Computed values

HfSiO₄(110) surface (space group F4̄3m) (5.8 Å thick) was studied in DFT-PBE, where its mean nearest-neighbour distance equals 1.693 Å, its z_max − z_min of the slab's atomic positions equals 2.418 Å and its minimum nearest-neighbour distance equals 1.620 Å.
Sn₂Ir(110) surface (space group Fm3̄m) (9.0 Å thick) was studied in DFT-PBEsol, where its surface formation energy equals 1.09 J/m2.